First-principles data

* one Cu atom on free-standing pristine monolayer InSe, where it lands: r2SCAN+rVV10 (remark: the spin state depends on the k-mesh) Hirshfeld spin moment of Cu 0.03 Bohr magnetons, spin moment of the whole cell (N↑ − N↓) 1 Bohr magnetons
* a free-standing (110) film of 7 cation layers cut from rock salt (Fm-3m) AlN, bare: LDA on r2SCAN+rVV10 geometries (remark: not checked against measurements) surface energy σ (mean of both faces) 3.6 J m⁻², total energy minus that of bulk wurtzite (B4, P63mc) 926.7 meV per cation, energy of the crystal that it was cut from relative to the bulk wurtzite (P63mc) phase 188.1 meV per cation, absolute difference in E_vac between the top and bottom surfaces 0.02 eV
* gaseous Ru(allyl), name: (allyl)ruthenium: PBE0-D3(BJ)//ωB97X-D3(BJ) (remark: not checked against measurements; a ground state's spin is unsure; lacks the spin-orbit correction) adiabatic electron affinity (AEA) 0.39 eV
* gas-phase reaction W(C6H6)(CO)3 → W(C6H6)(CO)2 + CO: a collision-limit estimate on PBE0-D3(BJ) (remark: not checked against measurements; a ground state's spin is unsure) log10 of the upper-bound first-order rate constant (s⁻¹) in the high-pressure limit at 200 °C -11.3, log10 of the upper-bound first-order rate constant (s⁻¹) in the high-pressure limit at 300 °C -6.2, log10 of the upper-bound first-order rate constant (s⁻¹) in the high-pressure limit at 400 °C -2.6
* (2×1) Si(001) with H termination everywhere else, band of the symmetric Ge-H stretch of GeH3 bonded to Ge (2 modes per cell) at the reacting site after the step Ge2H6(g) → GeH3* + GeH3* (at neighbouring atoms of two dimers in one row (bare Ge and bare Ge)), computational cell 2.4 nm² in area: rev-vdW-DF2 (remark: the product may have lower forms) mean bond length ⟨r⟩ of the stretching bonds 1.542 Å
* S substituting for Sc at the coincidence interface of Al3Sc(111) with N-terminated WC-type TaN(0001), one solute atom per 0.87 nm², matched at 1:4 surface cells, rotated by 0°, TaN strained by -1.6% and -1.6%: RPBE (remark: the same calculation in r2SCAN missed its lab check; an idealized interface, with no sites tried inside the TaN; the conductor would break within itself first; the fracture surfaces are metastable) Rice-Wang change in work of separation per solute atom, solute on the Al3Sc fracture surface (negative if embrittling) -1.03 eV
* the gas-phase reaction ZrI(NMe2)3 → Zr(NMe2)3 + I: a collision-limit estimate on ωB97M(2)//PBE0-D3(BJ) (remark: not checked against measurements) log10 of the upper-bound first-order rate constant (s⁻¹) in the high-pressure limit at 200 °C -26.7, log10 of the upper-bound first-order rate constant (s⁻¹) in the high-pressure limit at 300 °C -19.1, log10 of the upper-bound first-order rate constant (s⁻¹) in the high-pressure limit at 400 °C -13.7
* substitutional Mo at the Ti site 1.8 Å below the Si-terminated C54-TiSi2(111) surface, axes chosen so that a < b < c: BEEF-vdW on rescaled rev-vdW-DF2 geometries (remark: the same calculation in rev-vdW-DF2 missed its lab check on pure metals; the clean surface is partly reconstructed) formation energy of substitutional Mo on the Ti site (referenced to the elemental solids) 0.66 eV, seg. energy (ref. like site at depth 4.7 Å, negative favors this site) 0.36 eV
* Si0.5Ge0.5(100)-(2×1):H (one H per dimer atom), etch step (*Si)Si(OH)3 + H2O(g) → *SiH + Si(OH)4(g) (H2O breaking the last Si-Si back bond; once the site has reacted with 2 H2O), initial-state bond distances at the Si site: 1.63, 1.64 and 1.65 Å to O, 2.36 Å to another Si, with the 2.36 Å bond breaking, surface cell of 1.22 nm²: r2SCAN+rVV10 (remark: its k-points omit Γ, so the gap may be too wide; may include the relief of strain in an etched pit; one random arrangement of the alloy) calculated HOMO–LUMO gap of the thin slab after the step (including surface states, any gaseous product removed) 1.83 eV
* reaction 2 Ni(EtCp)2(g) + 4 SiHCl3(g) → Ni2Si(s) + 4 EtCpH(g) + 3 SiCl4(g), EtCpH: 1-ethylcyclopentadiene: ωB97M-V with measured sublimation enthalpies and rev-vdW-DF2's formation energy of the solid (remark: this method missed its lab check) ΔH(298 K) of reaction -3.21 eV
* amorphous InGaZnO4 (cooled at 270 K/ps), Ga atom (bonded to 4 O at 1.80 to 1.89 Å) (the lower in coupling of 2 such), defect-free, quenched sample 5: HSE06 on r2SCAN geometries (remark: such values missed their lab check; a learned potential made the glass) quadrupole interaction constant C_Q of the ⁷¹Ga nucleus 16.6 MHz
* gas-phase reaction Mg(allyl)2 → Mg(allyl) + allyl: a collision-limit estimate on ωB97M(2)//PBE0-D3(BJ) (remark: not checked against measurements) log10 of the upper-bound first-order rate constant (s⁻¹) in the high-pressure limit at 200 °C -4.3, log10 of the upper-bound first-order rate constant (s⁻¹) in the high-pressure limit at 300 °C -0.2, log10 of the upper-bound first-order rate constant (s⁻¹) in the high-pressure limit at 400 °C 2.6